DFT results

Q: What does DFT-PBEsol give for the band of the Si-O stretch of OH bonded to Si (mixed with the bend of OH bonded to Si; motion of the slab's own bonds; the lower in wavenumber of 2 such; 2 modes per cell) at the reacting site before the step B-O-H* + Hf(NMe2)4 → B-O-Hf(NMe2)3* + HNMe2 (earlier: BCl3 binds at O-H and loses Cl as HCl, then H2O replaces the grafted group's Cl with OH, releasing HCl (twice)) on hydroxylated α-cristobalite SiO2(101) (single silanols, 4.9 OH/nm²) (slab model with a cell area of 1.6 nm²)?
A: The mean length of the stretching bonds is 1.628 Å.